First-principles data

crystal	space group	functional	calculated bandgap energy [eV]
La₂HfO₄	#55	r2SCAN meta-GGA	0.00